Computed values

crystal  space group  method  resistivity ρ at 300 K [μΩ·cm]
BaPt₂Ga₄  Immm, #71  PBEsol with spin–orbit coupling  19